{"formula": "a-In-Zn-O (cation ratio In:Zn = 1:3)", "case": "defect-free", "xc": "LAK ΔSCF on r2SCAN geometries", "remark": "such values missed their lab check; a learned potential made the glass", "Δ⟨BE(O 1s) − BE(Zn 2p)⟩ vs crystalline ZnO, max over 7 quenched samples [eV]": -0.44, "spread (1 SD) of the change in the mean O 1s − Zn 2p core-level binding energy separation among 7 quenched structures [eV]": 0.05}